1. alpha-aluminum(III) oxide [R-3c], vacancy–Hf defect pair (V_Al–Hf_Al), charge -1, spin 1/2, about C1 symmetry, nucleus: Al with 6 O at 1.84 to 1.99 Å, 1.99 Å from the atom with the most spin: PBEsol on HSE06 geometries (remark: the isotropic part lacks core polarization) isotropic component of the aluminum-27 hyperfine interaction -11.6 MHz, axial part b of the aluminum-27 hyperfine interaction (A∥ = A_iso + 2b) 0.49 MHz